Computed values

[DFT-r2SCAN] wurtzite GaN (P63mc), vacancy on N's site, charge +1 (remark: a lower structure may have been missed; this charge state may not be the stable one): distance from the vacant site to Ga (the 3 nearest Ga) = 1.96 Å, distance from the vacant site to Ga (the 4th nearest Ga) = 2.00 Å
[DFT-r2SCAN] β-Ga2O3 (C2/m, monoclinic), oxygen monovacancy (V_O), 3-fold O site (2 Ga_oct neighbors), q = 0 (remark: a lower structure may have been missed; this charge state may not be the stable one): distance from the vacant site to Ga (the nearest Ga) = 1.48 Å, distance from the vacant site to Ga (the 2nd to 3rd nearest Ga) = 1.97 Å